First-principles data

With detailed balance with unit sticking on rev-vdW-DF2, we obtain for adsorbed CH3C(CH2)CH3 on Ru(0001) (remark: this method missed its lab check on binding energies) a log10 of the desorption rate constant in s⁻¹ (200 °C) of 1.7, a log10 of the desorption rate constant in s⁻¹ (300 °C) of 4.5 and a log10 of the desorption rate constant in s⁻¹ (400 °C) of 6.4. With ωB97M-V/SMD//B3LYP-D4, we obtain for silicon–hydrogen bond cleavage by the HF2⁻ ion in water for silicon modeled as a SiH(SiH3)2-H cluster (1 further explicit water, etchant at 1 mol/L, associative path) (remark: this method missed its lab check; with so few waters the separated reactants lie too high, so the etchant seems too reactive) a Gibbs energy of the reactant complex relative to the separated reactants (25 °C) of 33.8 kJ/mol, a Gibbs energy of the first transition state relative to the separated reactants (Si-F forms, 25 °C) of 66.0 kJ/mol, a Gibbs energy of the intermediate relative to the separated reactants (adduct, 25 °C) of 60.9 kJ/mol, a Gibbs energy of the second transition state relative to the separated reactants (Si-F forms, Si-H breaks and H transfer, 25 °C) of 83.5 kJ/mol and a Gibbs energy of the product complex relative to the separated reactants (25 °C) of -49.2 kJ/mol. With LAK on r2SCAN geometries, we obtain for an In atom (with a share of the trapped electrons; neighbours O at 2.14, 2.17, 2.19 and 2.46 Å; nearest metal Zn at 2.54 Å; 1.52 Å from the defect) at an O vacancy (charge 0; the missing O was bonded to 1 In and 3 Zn; nearest metals In at 1.5 Å, Zn at 1.5 Å, Zn at 2.4 Å, Zn at 2.9 Å and In at 3.5 Å) in amorphous In-Ga-Zn-O (In:Ga:Zn = 5:1:6) (remark: such values missed their lab check, which had only other elements; a learned potential made the glass; it may ionize in a larger cell) a quadrupole coupling C_Q of ¹¹⁵In of -182 MHz and a field-gradient asymmetry η of 0.56. With HSE06, we obtain for F on O's site next to a vacancy of Ga in β-Ga2O3 (C2/m) (charge 0, spin 1, on the Ga site with 4 O at a mean 1.84 Å and the O site with 3 Ga at a mean 1.91 Å, about C1 symmetry, nucleus: O with 3 Ga at 1.87 to 2.01 Å, 3.18 Å from the atom with the most spin) a principal ¹⁷O hyperfine value (smallest in size) of 12.5 MHz, a principal ¹⁷O hyperfine value (middle in size) of 12.8 MHz, a principal ¹⁷O hyperfine value (largest in size) of -109 MHz and a core-polarization part of the isotropic ¹⁷O hyperfine coupling of 35.0 MHz. Calculations on the gas-phase EI fragmentation pathway TiCl2(OH) + e⁻ → TiCl(OH) + Cl⁺ + 2e⁻ with ωB97M-V//ωB97X-D3(BJ) (remark: not checked against measurements) yield a thermochemical threshold energy at 0 K of 17.63 eV. Calculations on cleavage on the (100) plane of cubic Si (Fd-3m, no. 227) (cut between atomic planes 1.36 Å apart, reconstructed in a cell of 7.69 × 7.69 Å) with HSE06 on r2SCAN geometries (remark: not checked against measurements) yield a relaxed work of separation (both faces together, for the lowest structure found in r2SCAN) of 2.87 J/m². With ωB97M-V//ωB97X-D3(BJ), we obtain for gaseous Co(OAc)2 (name: bis(acetato)cobalt) an electronic energy of the doublet relative to the quartet of 0.47 eV. Calculations on hexagonal CaZnSi (P6_3/mmc, no. 194) (r2SCAN structure) with r²SCAN yield a ballistic conductance per area (across the (0001) plane) of 0.0791 ×10¹⁵ S/m², a ballistic conductance per area (across the (10-10) plane) of 0.0815 ×10¹⁵ S/m², a ballistic conductance per area (across the (11-20) plane) of 0.0818 ×10¹⁵ S/m² and a ballistic conductance per area (across the (10-11) plane) of 0.0822 ×10¹⁵ S/m².